Task: estimate the HSE06+D3(BJ) result for an O dangling bond (backed by two Hf) with F in place of the O near the interface of amorphous HfO2 on monolayer WS2 (1.4 Å into the amorphous HfO2 from interface 2) (remark: one site in one model; not checked against measurements).
Answer: passivation reaction energy (negative if exothermic) exchanging atoms with F2 molecules and O2 molecules (Fermi level at mid-gap of monolayer WS2) -2.48 eV